| crystal | space group | theory | photomask dense-line image contrast [%] | best focus (BF) difference between two pitches on the photomask [nm] |
|---|---|---|---|---|
| Ta<sub>4</sub>HfAs<sub>5</sub> | I4<sub>1</sub>md | Meep, on r²SCAN | 94.2 | 5.2 |
| CuCaGe<sub>3</sub> | P2/m | Meep, on r²SCAN | 92.9 | 11.3 |
| RuCo<sub>3</sub> | P-6m2 | Meep, on r²SCAN | 93.3 | 11.9 |
| Zr<sub>4</sub>AlSe<sub>8</sub> | F-43m | Meep, on r²SCAN | 95.4 | 5.7 |
| half-Heusler HfIrBi | F-43m | Meep, on r²SCAN+rVV10 | 91.5 | 7.3 |
| IrHfAs | Pnma | Meep, on r²SCAN | 98.3 | 6.2 |
| α-ThSi2-type LaSi<sub>2</sub> | - | Meep, on r²SCAN | 93.1 | 10.3 |
| ordered CoGa<sub>0.5</sub>Al<sub>0.5</sub> | Fm-3m | Meep, on r²SCAN | 98.6 | 7.2 |